Computed values

Q: What does r²SCANh give for Ba2SnTeO6 in R-3?
A: The net magnetization is 0.00 μB per atom.

Task: estimate the r2SCAN meta-GGA result for Li4MoO5 in P-1.
Answer: K_0 87 GPa

Task: estimate the r²SCAN+U result for Y2MnFeO7 in Imma.
Answer: crystallographic density D_x 5.38 g/cm^3 and N(E_F) 0.165 per eV per atom

Task: estimate the DFT (PBE) result for RbScO2 in P63/mmc.
Answer: crystallographic density D_x 4.50 g/cm^3, energy relative to the most stable decomposition products -7 meV/atom and atomization energy per atom 5.43 eV per atom

Task: estimate the r²SCAN+U result for LiFeCrNbO6 in R3.
Answer: net magnetization 0.20 μB per atom

Q: What does r2SCAN meta-GGA give for K4Au7Ge2 in R-3m?
A: The crystallographic density D_x is 8.14 g/cm^3, the energy relative to the most stable decomposition products is -42 meV/atom, the atomization energy per atom is 3.08 eV per atom and the N(E_F) is 0.23 per eV per atom.

Task: estimate the r²SCAN+D4 result for ThTeI2 in C2/m.
Answer: crystallographic density D_x 6.72 g/cm^3 and energy relative to the most stable decomposition products 1 meV/atom

Q: What does r2SCAN meta-GGA give for USc2Ti2Pt5 in Cmcm (remark: the magnetic order is undecided)?
A: The net magnetization is 0.00 μB per atom.

Task: estimate the r²SCAN+U+rVV10 result for MnCrCl4 in Fdd2 (remark: the magnetic order is undecided).
Answer: largest local moment 4.45 μB, volume magnetization μ_0M 0.09 T and energy change from FM to the most stable non-FM ordering -13 meV per magnetic atom

Q: What does r²SCAN+U give for Mn2FeVO6 in R3?
A: The net magnetization is 0.50 μB per atom.

Task: estimate the r²SCAN+rVV10 result for CsCu2VS4 in Ama2.
Answer: heat of formation -1.00 eV per atom

Q: What does r2SCAN meta-GGA give for RbPbF3 in P21/c?
A: The crystallographic density D_x is 5.35 g/cm^3, the energy relative to the most stable decomposition products is 35 meV/atom and the atomization energy per atom is 3.90 eV per atom.